We ran r²SCAN+rVV10//rev-vdW-DF2 on the reaction Si2* → 2 Si* on Al/Sc-terminated Al3Sc(111) (remark: not checked against measurements) and found that its reaction energy for separately adsorbed reactants and products is -1.01 eV.
When the reaction C4H9S* → C4H8 + SH* at a full inhibitor layer of butanethiol (bound by BuSH → C4H9S* + ½ H2; 6.1 per nm²) on bare Cu(111) slab (1.48 nm² surface unit cell) is calculated with optB88-vdW//r²SCAN+rVV10 (remark: r2SCAN+rVV10 missed its lab check on layers' densities and losses), the reaction energy to the separated products is 1.48 eV.
We ran r²SCAN+rVV10//rev-vdW-DF2 on Mo(NH$_{2}$)(OH)*-to-Mo(H$_{2}$O)(NH)* conversion on Mo/N-terminated beta-Mo$_{2}$N(001) (remark: this method puts whole depositions too far uphill; the program warned about an electronic state) and found that its reaction energy for separately adsorbed reactants and products is 1.59 eV.
When the reaction [C4H10N]H* + HfCp(NMe2)3 → [C4H10N]Hf(C5H5)(NMe2)2* + HNMe2 (HfCp(NMe2)3 = (cyclopentadienyl)tris(dimethylamido)hafnium) at a full inhibitor layer of butylamine (bound by BuNH2 → C4H11N*; 1.7 per nm²) on amorphous Si3N4 with 4.3 NH2 and 4.3 NH per nm² (1.16 nm² cell) is calculated with rev-vdW-DF2//r²SCAN+rVV10 (remark: not checked against measurements; a product has no bond to the surface, and might desorb; its edge-sharing tetrahedra may be unusually reactive; one patch of a glass that a learned potential made; other bonds change too; the slab has a lower form), the energy of the adsorbed products relative to the separated reactants is -0.51 eV and the reaction energy to the fully separated products, referenced to the separated reactants is -0.19 eV.
When the surface reaction N$_{2}$H$_{4}$(ads) + O(ads) → NH$_{2}$NH(ads) + OH(ads) on Mo(111) is calculated with rev-vdW-DF2 (remark: not checked against measurements), the reaction energy for separately adsorbed reactants and products is -0.53 eV.
When the reaction HfCl4 → HfCl3* + Cl* at a full inhibitor layer of (dimethylamino)trimethylsilane (bound by SiMe3(NMe2) + H* → SiC3H9* + C2H7N; 2.5 per nm²) on amorphous HfO$_{2}$ film surface with an areal OH density of 6.7/nm² (1.19 nm² surface unit cell) is calculated with ωB97M-V//r²SCAN+rVV10 (remark: not checked against measurements; one patch of a glass that a learned potential made), the energy of the adsorbed products relative to the separated reactants is -1.79 eV.
When CHCHCHC(ads) → CHCHC(ads) + CH(ads) on RuAl(100) with Al termination is calculated with r²SCAN+rVV10//rev-vdW-DF2 (remark: not checked against measurements), the reaction energy for separately adsorbed reactants and products is 0.66 eV.
We ran HSE06-D3(BJ)//r²SCAN+rVV10 on the etch step (*Si)2(*SiF)GeF + F(g) → (*Si)(*SiF)GeF2 + *Si• (F• breaking the Ge-Si back bond, from the Ge side) on Si$_{0.5}$Ge$_{0.5}$(100)-(2×1) with one F per dimer atom (initial first coordination shell of one Ge: F at 1.74 Å and Si at 2.40, 2.41, 2.46 Å, in-plane cell area 1.22 nm²) (remark: not checked against measurements; its electronic state is in doubt; one random arrangement of the alloy) and found that its ΔE$_{rxn}$ (separated reactants → product) is -2.67 eV.
When the reaction SiCl2N(C(CH3)(NCH3))(CH3)* → Me-amd* + SiCl2* on Co/Si-terminated CoSi(100) (Me-amd: N,N'-dimethylacetamidinate) is calculated with optB88-vdW//rev-vdW-DF2 (remark: not checked against measurements), the reaction energy for separately adsorbed reactants and products is 0.29 eV.
We ran ωB97M-V//r²SCAN+rVV10 on the reaction Ru(EtCp)* + H2 → RuH(EtCp)* + H* (with that H on an atom that held the fragment) on amorphous SiO2 with 4.1 OH per nm², carrying the product of O-H* + Ru(EtCp)(dmpd) → O-Ru(EtCp)* + Hdmpd (1.45 nm² surface unit cell) (remark: not checked against measurements; one patch of a glass that a learned potential made; the precursor's own reaction is doubtful; the product is barely a minimum; the reference surface isn't in its lowest form; the reference surface relaxed to a lower form; the slab has a lower form) and found that its energy of the adsorbed products relative to the separated reactants is 0.45 eV.
We ran r²SCAN+rVV10//rev-vdW-DF2 on the reaction cyclo[CCHCHCHCHCH]* → cyclo[CCCHCHCHCH]* + H* on Si-terminated TiSi(210) (axes b < c < a) (remark: not checked against measurements) and found that its reaction energy for separately adsorbed reactants and products is 0.41 eV.
When CH$_{3}$CHNHCH$_{3}$(a) → CH$_{3}$CNHCH$_{3}$(a) + H(a) on the Ru(10-15) facet is calculated with optB88-vdW//rev-vdW-DF2 (remark: not checked against measurements), the reaction energy for separately adsorbed reactants and products is -0.04 eV.
We ran RPBE//rev-vdW-DF2 on CH$_{3}$CH$_{2}$CH$_{2}$* → CH$_{3}$CHCH$_{2}$* + H* on the Si-terminated NiSi$_{2}$(111) surface (remark: not checked against measurements) and found that its reaction energy for separately adsorbed reactants and products is 0.72 eV.
We ran optB88-vdW//r²SCAN+rVV10 on the reaction MoCp2H2 → MoH(C5H5)2* + H* (MoCp2H2 = bis(cyclopentadienyl)dihydridomolybdenum) at a full inhibitor layer of aniline (bound by aniline → C6H6N* + ½ H2; 2.0 per nm²), less one molecule per cell, on bare W(110) slab (1.48 nm² surface unit cell) (remark: not checked against measurements) and found that its energy of the adsorbed products relative to the separated reactants is -3.95 eV.
When the reaction HfCpCl3 → HfCl3* + C5H5* (HfCpCl3 = trichloro(cyclopentadienyl)hafnium) on bare C54-TiSi2(001) (1.57 nm² cell) is calculated with r²SCAN+rVV10 (remark: not checked against measurements; other bonds change too; the slab has a lower form), the energy of the adsorbed products relative to the separated reactants is -2.99 eV.
We ran RPBE//rev-vdW-DF2 on Al(CH$_{3}$)Br(ads) → AlBr(ads) + CH$_{3}$(ads) on Al$_{3}$Ti(110) with Al termination (remark: this method puts whole depositions too far uphill) and found that its reaction energy for separately adsorbed reactants and products is 0.40 eV.